We ran r²SCAN on RuSi in No. 221 (hydrostatic tensile loading) (remark: past the first instability in r2SCAN) and found that its stress under hydrostatic tension at 18% mean linear strain is 40.2 GPa. When WC in No. 187 (WC structure type, triaxial (hydrostatic) tensile loading) is calculated with GGA-PBEsol, the stress under hydrostatic tension at 0.8% mean linear strain is 9.27 GPa, the stress under hydrostatic tension at 2% mean linear strain is 21.3 GPa, the stress under hydrostatic tension at 4% mean linear strain is 37.2 GPa, the stress under hydrostatic tension at 6% mean linear strain is 48.8 GPa, the stress under hydrostatic tension at 8% mean linear strain is 56.9 GPa and the stress under hydrostatic tension at 10% mean linear strain is 62.3 GPa. When CoAl in No. 221 (hydrostatic tensile loading) is calculated with GGA-PBEsol, the stress under hydrostatic tension at 12% mean linear strain is 31.4 GPa, the stress under hydrostatic tension at 14% mean linear strain is 32.3 GPa, the stress under hydrostatic tension at 16% mean linear strain is 32.5 GPa, the stress under hydrostatic tension at 18% mean linear strain is 32.3 GPa and the stress under hydrostatic tension at 20% mean linear strain is 31.7 GPa.